Calculated properties

1. CsAsI$_4$ (No. 65): DFT (LDA) volume 46.1 A^3/atom
2. AgC$_6$ (No. 191): DFT-PBEsol volume 13.4 A^3/atom